According to HSE06+D3(BJ), C6H8N2O2 in P21/c, No. 14 (-1.2% isotropic strain within the (001) plane) has a calculated Eg (direct) of 3.364 eV, a mh* (harmonic average over directions) of 2.872 m0, an elastic strain energy of 0.211 meV per atom and a half-trace of the in-plane stress tensor (compression negative) of -0.238 GPa.
According to r2SCAN, GaAlB2As4 in Imm2, No. 44 has an electron effective mass of 0.21 m0.
According to LDA, WMoS4 in P-6m2 (P-6m2 order with 50% unlike pairs) (remark: doubtful: it includes the strain energy of another functional's geometry) has a ΔEf of -1.07 eV atom⁻¹.
At the PET-OMat-S (machine-learned potential) level, HfInTe2 in R-3m, No. 166 shows a ΔEf of -0.53 eV atom⁻¹.
At the OFR2 level, Ba3NbFe2S9 in P-3m1 shows a calculated band gap of 0.00 eV.
According to LDA, Na3CrCl6 in P-31c, No. 163 (remark: doubtful: it includes the strain energy of another functional's geometry) has a ΔEf of -1.72 eV atom⁻¹. Experimentally, it has a formation enthalpy of -415.7 kcal/mol.
According to r2SCAN+D3(BJ), TiVHf2S8 in P-3m1, No. 164 has a crystal density of 4.851 g/cm^3, a mean distance to the closest neighbouring atom of 2.469 angstrom, an a of 3.499 angstrom, a c of 22.99 angstrom and an average Hf-site bond length (6 nearest neighbors) of 2.512 angstrom.
At the r2SCAN level, MgAuSb in P63mc, No. 186 shows a mean atomic volume of 22.7 A^3/atom.